Computed values

We ran HSE06 hybrid DFT on a Ti(Al) center in ordered AlP0.75As0.25 (I-42m, tetragonal) (1-in-16 replacement) and found that its calculated energy gap between occupied and unoccupied states is 1.595 eV, its total spin moment per cell is 1 μB and its max. atomic spin moment m_s is 0.854 μB.
When a Ni(In) center (site 1 of 3) in In7Te10 (R32, rhombohedral) (1-in-14 replacement) is calculated with HSE06 hybrid DFT, the calculated energy gap between occupied and unoccupied states is 0.183 eV and the max. atomic spin moment m_s is 1.057 μB.
We ran HSE06 hybrid DFT on a C(N) center in In4NP3 (Amm2, orthorhombic) (1-in-4 replacement) and found that its calculated energy gap between occupied and unoccupied states is 0.000 eV.
We ran HSE12s+SOC on Cu2CdSnS2Se2 (Fmm2, orthorhombic) and found that its calculated energy gap between occupied and unoccupied states is 1.135 eV.
When SnGe12Si3 (P3m1) is calculated with HSEsol, the calculated energy gap between occupied and unoccupied states is 0.199 eV.
When a C(P) center (site 4 of 5) in In5GaP5As (P3m1, trigonal) (1-in-20 replacement) is calculated with HSE06 hybrid DFT, the calculated energy gap between occupied and unoccupied states is 0.000 eV.
We ran rev-vdW-DF2 on an Al(In)[0] center (site 2 of 2) in ordered In0.75Al0.25P0.5Sb0.5 (Amm2, orthorhombic) (32-atom supercell) and found that its calculated energy gap between occupied and unoccupied states is 0.029 eV.
We ran DFT-LDA on Sb substituting for Te (site 3 of 4) in Cd6ZnSe3Te4 (Cm) (12.5% Sb) and found that its calculated energy gap between occupied and unoccupied states is 0.000 eV.
When a Zn(Ga) center (site 3 of 7) in Ga7P5Sb2 (Cm, monoclinic) (1-in-21 replacement) is calculated with r2SCAN meta-GGA, the calculated energy gap between occupied and unoccupied states is 0.000 eV.
We ran HSE06 hybrid DFT on a V(Sb)[0] center (next to 1 Al and 3 In) in In6AlP5Sb2 (R3m, rhombohedral) (42-atom supercell) (remark: doubtful: a hybrid seldom loses a moment, so this one has probably kept a false state from its start) and found that its calculated energy gap between occupied and unoccupied states is 0.000 eV, its total spin moment per cell is 0.000 μB and its max. atomic spin moment m_s is 0.000 μB.
We ran HSE06 hybrid DFT on Rh substituting for Al in chalcopyrite AgAlSe2 (I-42d) (1 in 8) and found that its calculated energy gap between occupied and unoccupied states is 0.000 eV, its total spin moment per cell is 2 μB and its max. atomic spin moment m_s is 1.345 μB.
When a C(N) center (4-fold site) in Li4Ca3Si2N6 (C2/m, monoclinic) (1-in-12 replacement) is calculated with HISS, the calculated energy gap between occupied and unoccupied states is 2.053 eV, the total spin moment per cell is 1 μB and the max. atomic spin moment m_s is 0.444 μB.
We ran DFT (PBEsol) on a neutral Ge-on-Si antisite in SnSiGe2 (Pmc21) (32-atom cell) and found that its calculated energy gap between occupied and unoccupied states is 0.000 eV.
When Si substituting for P in In5NP4 (I-4) (1 in 16) is calculated with DFT (PBEsol), the calculated energy gap between occupied and unoccupied states is 0.000 eV.
When HfSTe (P21/m, monoclinic) is calculated with optB88-vdW, the calculated energy gap between occupied and unoccupied states is 0.000 eV.
When a neutral As vacancy (site 2 of 7) in In4Ga3As7 (P1) (28-atom cell) is calculated with DFT (PBEsol), the calculated energy gap between occupied and unoccupied states is 0.000 eV.